First-principles data

compound  space group  theory  remark  calculated band gap [eV]  lab value
Ni₅Zn₃GaAs  Cm, #8  r²SCAN+rVV10  -  0.00  -
Te₂₀O₄₁  P1, #1  B3LYP  -  4.56  -
tetragonal strontium tungstate  -  HSE06  -  6.05  -
CsBa2W2ReO12  P2/c  HSE06  -  4.81  -
TiNi5Pt5ZnAl8  I-4m2  r2SCAN  -  0.00  -
ScRhGe  P6̄2m, #189  r2SCAN  -  0.00  -
Nd₃Si₆N₁₁  P4bm, #100  r2SCAN  4f levels left out  3.42  -
La₂Tl₅Sn₃  Cmmm, #65  r2SCAN  -  0.00  -
SrCa₂GeI₂  F222, #22  HSE06  -  1.13  -
HgCd2SiO5  P4/nmm  HSE06  -  2.00  -
HoCuO2  P21/c  r²SCANh  4f levels left out  2.57  -
Mg₄Rh₆CuAs₆  Im3̄m, #229  r2SCAN  -  0.00  -
Sr₂Cu₂MgZrSe₆  P2₁/c, #14  r2SCAN  -  0.79  -
Rb2Sr2GeNb2O10  I4/mmm  r2SCAN  -  1.64  -
ThAgPO  R3̄m, #166  DD-r²SCANH with spin-orbit coupling  -  1.78  -
ScAlN₂  R3̄m, #166  HSE06  -  1.91  -
Rh₂GaAs  P2₁, #4  r²SCAN+rVV10  -  0.00  -
Ga₄AlN₅  I4̄m2, #119  an optimally tuned hybrid with spin-orbit coupling  -  3.87  Al0.2Ga0.8N (alloy, P63mc): optical gap 3.88 eV (film, n-type, on sapphire, from transmission cut-off near 320 nm, nominal composition, optical transmission)
Y₄O₃(O₂)₃  P2/m, #10  r²SCAN+rVV10  -  3.97  -
MgV₂O₃  Immm, #71  HSE06  -  2.84  -
V₈CoAl  P4/mmm, #123  r2SCAN  -  0.00  -
PtGe₁₁O₂₄  C2/c, #15  r²SCANh  -  3.43  -
CdAlSbSe  R3m, #160  DD-r²SCANH with spin-orbit coupling  -  1.26  -
NaSr₃GaAs₂Te₂  P2₁/c, #14  HSE06  -  1.82  -
Rb₂Si₄O₉  P6₃/m, #176  r²SCAN+rVV10  -  5.61  -
PbMg2O4  Pnma  HSE06  -  2.18  -
Bi₅GaGeSi₅O₂₁  P1, #1  B3LYP  -  4.27  -
MgNi₂O₃  Fm3̄m, #225  HSE06  -  4.28  -
NaLa₂₃V₇O₄₄(PO₄)  P1, #1  HSE06  -  2.54  -
cesium dimolybdate  P1̄, #2  G0W0 with spin-orbit coupling  -  7.08  -
Cs₂MgAgAs  Cmcm, #63  r2SCAN  -  0.00  -
SrCaZnBi₂  Cmc2₁, #36  r²SCAN+rVV10  without spin-orbit coupling  0.28  -